Calculated properties

crystal, space group, system, theory, remark, result
PdIr2Cr, R-3m, "(11-20) facet, slab thickness = 4.0 Å", PBEsol, -, density of states N(E) averaged over approximately EF ± 0.2 eV 1.171 states/eV per atom
IrY2Ge, P21/m, "(100) facet, slab thickness = 10.7 Å", PBEsol, -, density of states N(E) averaged over approximately EF ± 0.2 eV 0.839 states/eV per atom
Cr3Mo4, I4/mmm, -, PBEsol, -, density of states N(E) averaged over approximately EF ± 0.2 eV 0.721 states/eV per atom; arithmetic mean of the Voigt and Reuss shear moduli 111.0 GPa; E_VRH 293.3 GPa; elastic tensor component C11 473.6 GPa; elastic tensor component C12 162.8 GPa; elastic tensor component C13 177.9 GPa
In3CuPd2La3, P-62m, -, r2SCAN+SOC, -, density of states N(E) averaged over approximately EF ± 0.2 eV 0.628 states/eV per atom
Zr4In2N, I41/amd, "(110) surface, 7.8 Å film", LDA, -, density of states N(E) averaged over approximately EF ± 0.2 eV 1.007 states/eV per atom
IrZrP, Pnma, "(100) facet, slab thickness = 9.7 Å", optB88-vdW, -, density of states N(E) averaged over approximately EF ± 0.2 eV 0.438 states/eV per atom
NbPt2, Immm, "(110) surface, 6.8 Å film", r2SCAN+SOC, -, density of states N(E) averaged over approximately EF ± 0.2 eV 0.580 states/eV per atom
CuAgSr, P-6m2, "(11-20) facet, slab thickness = 11.2 Å", r2SCAN, -, density of states N(E) averaged over approximately EF ± 0.2 eV 0.414 states/eV per atom
ordered ScTa0.5Nb0.5Ge, P-4m2, "(001) facet, slab thickness = 14.7 Å", r2SCAN, -, density of states N(E) averaged over approximately EF ± 0.2 eV 0.836 states/eV per atom
AlAu2Ti, -, "thin (110)-oriented layer, ≈9 Å thick, Al → Tl substitution at the outermost Al sites", r2SCAN, -, density of states N(E) averaged over approximately EF ± 0.2 eV 0.665 states/eV per atom
HfNb2Si2, P4/mbm, "(100) surface, 3.4 Å film", r2SCAN, -, density of states N(E) averaged over approximately EF ± 0.2 eV 1.430 states/eV per atom
CoPtCu2, P4mm, "(110) surface, 3.8 Å film", PBEsol, -, density of states N(E) averaged over approximately EF ± 0.2 eV 0.916 states/eV per atom; largest atomic spin magnetic moment 1.961 Bohr magnetons
CoRuMnV, F-43m, -, r2SCAN, -, density of states N(E) averaged over approximately EF ± 0.2 eV 0.322 states/eV per atom; average Fermi velocity 2.900 10⁵ m/s; spin polarization near EF 39.76 %; largest atomic spin magnetic moment 3.595 Bohr magnetons
AlCo4W, P-3m1, "(10-10) facet, slab thickness = 4.0 Å", BLYP+SOC, -, density of states N(E) averaged over approximately EF ± 0.2 eV 1.413 states/eV per atom; largest atomic spin magnetic moment 1.387 Bohr magnetons; maximum absolute m_orb over all atomic sites 0.100 Bohr magnetons
B2 neptunium monotelluride, -, -, MVS, -, density of states N(E) averaged over approximately EF ± 0.2 eV 0.323 states/eV per atom; average Fermi velocity 6.975 10⁵ m/s; spin polarization near EF -11.52 %; largest atomic spin magnetic moment 4.251 Bohr magnetons
platinum monoboride, -, "thin (100)-oriented layer, ≈8 Å thick, Pt → Ni substitution at the outermost Pt sites", HSE12, doubtful, density of states N(E) averaged over approximately EF ± 0.2 eV 0.188 states/eV per atom
Pd2Ta, Immm, "(100) facet, slab thickness = 7.1 Å", r2SCAN, -, density of states N(E) averaged over approximately EF ± 0.2 eV 0.749 states/eV per atom
Cu3O2F2, P21/c, "(010) facet, slab thickness = 12.0 Å", PBEsol, doubtful: two programs disagree under PBEsol, density of states N(E) averaged over approximately EF ± 0.2 eV 0.326 states/eV per atom; spin polarization near EF -38.23 %; largest atomic spin magnetic moment 0.496 Bohr magnetons
Ag, Fm-3m, -, HISS, -, density of states N(E) averaged over approximately EF ± 0.2 eV 0.224 states/eV per atom; average Fermi velocity 16.85 10⁵ m/s
La6SbBi5, C2/m, "(010) facet, slab thickness = 20.8 Å", HSE06, -, density of states N(E) averaged over approximately EF ± 0.2 eV 0.149 states/eV per atom
Ir2Ti, Cmmm, "(100) facet, slab thickness = 3.8 Å", PBEsol, -, density of states N(E) averaged over approximately EF ± 0.2 eV 1.357 states/eV per atom
CrRh2, -, "(001) film, about 11 Å thick, with V for the outermost Cr", HSE06, -, density of states N(E) averaged over approximately EF ± 0.2 eV 0.491 states/eV per atom
RuSrSi2, -, "thin (010)-oriented layer, ~8 Å thick, indexed on the ordered crystal's axes", PBEsol, -, density of states N(E) averaged over approximately EF ± 0.2 eV 0.636 states/eV per atom
Ni3Fe7, -, "thin (100)-oriented layer, approximately 13 Å thick, {110} in cubic notation, with manganese replacing the outermost iron", HSE06, -, density of states N(E) averaged over approximately EF ± 0.2 eV 0.350 states/eV per atom; spin polarization near EF -37.18 %; largest atomic spin magnetic moment 4.178 Bohr magnetons
W3Ta4, Cm, "(010) facet, slab thickness = 6.4 Å", PBEsol, -, density of states N(E) averaged over approximately EF ± 0.2 eV 1.125 states/eV per atom
ZrCo2P2, I4/mmm, -, HSE06, -, density of states N(E) averaged over approximately EF ± 0.2 eV 0.233 states/eV per atom; spin polarization near EF -19.23 %; largest atomic spin magnetic moment 0.885 Bohr magnetons
Bi2AsSe, R-3m, -, LDA, -, density of states N(E) averaged over approximately EF ± 0.2 eV 0.540 states/eV per atom; average Fermi velocity 9.034 10⁵ m/s
NiCo2AgF8, -, "thin (010)-oriented layer, thickness t ≈ 10 Å (ordered-cell indices), H substitution at the outermost F sites", HSE06, -, density of states N(E) averaged over approximately EF ± 0.2 eV 0.117 states/eV per atom; spin polarization near EF -6.30 %; largest atomic spin magnetic moment 2.788 Bohr magnetons
Pt2Rh4Sc2B, I4/mmm, "(101) facet, slab thickness = 18.4 Å", r2SCAN+SOC, -, density of states N(E) averaged over approximately EF ± 0.2 eV 0.852 states/eV per atom
MgAg3ZnGa, P21/m, "(100) surface, 22.2 Å film", HSE06, -, density of states N(E) averaged over approximately EF ± 0.2 eV 0.286 states/eV per atom
PtMo, P4/mmm, "(101) facet, slab thickness = 4.5 Å", BEEF-vdW, doubtful, density of states N(E) averaged over approximately EF ± 0.2 eV 1.268 states/eV per atom
ordered PtSe1.5Te0.5, Pm, "two-dimensional (2D) nanosheet, 2-layer", rVV10, -, density of states N(E) averaged over approximately EF ± 0.2 eV 0.195 states/eV per atom